When a shorted capacitor of polar (Pca21) Hf0.5Zr0.5O2 (001) between W(110) electrodes (8 cation planes thick, ordered alloy, bcc W strained to fit the film, abrupt single-domain model, polarization counted from cubic fluorite, with 1/2 O added for each outermost cation at its top interface, at the bottom electrode) is calculated with r2SCAN+rVV10 (remark: this method missed its lab check; includes any change in the interface's bonding), the electron barrier with polarization pointing away from the electrode minus that with it pointing toward the electrode is -0.52 eV and the screening length λ_eff is -0.041 angstrom.

We ran RPBE on r2SCAN+rVV10 geometries on a ferroelectric o-phase (Pca21) Hf0.5Zr0.5O2 (001) layer between two grounded Ti-terminated TiN (111) contacts (8 cation planes thick, ordered alloy, rock-salt TiN strained to fit the film, abrupt single-domain model, polarization counted from cubic fluorite, with 1/2 O removed and 1/2 N added for each outermost cation at its top interface, at the bottom electrode) (remark: the same calculation in r2SCAN+rVV10 missed its lab check; includes any change in the interface's bonding) and found that its electron barrier with polarization pointing away from the electrode minus that with it pointing toward the electrode is 0.54 eV.